{"formula": "schafarzikite-type MnSb2O4", "xc": "a test of r2SCAN's magnetic order (no splitting calculated)", "average altermagnetic splitting ⟨ΔE⟩ from HSE06 [eV]": 0.000}
{"formula": "potassium fluorohafnate", "sg": "Cmcm, no. 63", "xc": "r2SCAN+rVV10", "calculated E_gap [eV]": 7.50}